First-principles data

Calculations on the reaction O-[C4H12NSi]* + HfCp2Cl2 → O-Hf(C5H5)2Cl* + [C4H12NSi]Cl (HfCp2Cl2 = dichlorobis(cyclopentadienyl)hafnium) at a full inhibitor layer of bis(dimethylamino)dimethylsilane (bound by SiMe2(NMe2)2 + H* → SiC4H12N* + C2H7N; 2.1 per nm²) on amorphous SiO2 with 4.1 OH/nm² (in-plane cell area 1.45 nm², pressure of the gas 10 Pa) with transition-state theory on optB88-vdW//r2SCAN+rVV10 (remark: not checked against measurements; a higher saddle may lie on the way; one patch of a glass that a learned potential made; the slab has a lower form; with estimated vibrations) yield a log10 of net reaction events per site per second at 150 °C, disregarding competing reactions of -27.3, a log10 of net reaction events per site per second at 250 °C, disregarding competing reactions of -22.7 and a log10 of net reaction events per site per second at 350 °C, disregarding competing reactions of -19.5.